SiSn (#166), neutral vacancy on the Sn sublattice (VSn) (next to 3 Si and 1 Sn), 32-atom simulation cell, Si-rich chemical potentials | SevenNet-0 (machine-learned potential) | formation energy E_f 2.39 eV
Ti2NF2Br (#47), Te at the Br position (TeBr), dopant: Te, 16.7% | GGA-PBE | average DOS within approximately ±0.4 eV of the Fermi level 0.362 states/eV per atom
tungsten molybdenum oxide WMoO6 (#6), nanosheet, 1 monolayer | PBE0@PBE | calculated lowest direct band-gap energy E_dir 4.384 eV
pyrite-type ruthenium disulfide (#205), Br at the S position (BrS), site fraction 1/16 | GGA-PBEsol (remark: doubtful) | M_tot per cell 0.302 Bohr magnetons | largest atomic spin magnetic moment 0.068 Bohr magnetons